First-principles data

At the r²SCAN+rVV10 level, the reaction Hf(NEtMe)4 → C12H31HfN4* + H* (by C-H scission; Hf(NEtMe)4 = tetrakis(ethylmethylamido)hafnium) at a full inhibitor layer of 3-hexyne (bound by hexyne → C6H9* + ½ H2; 3.4 per nm²), less one molecule per cell, on pristine W(110) (slab cell with a surface area of 1.48 nm²) shows an atoms-in-molecules (AIM) charge of the reacting W atom at the transition state of 0.20 e, an atoms-in-molecules (AIM) charge of the reacting C atom at the transition state of -0.30 e and an atoms-in-molecules (AIM) charge of the reacting H atom at the transition state of -0.23 e.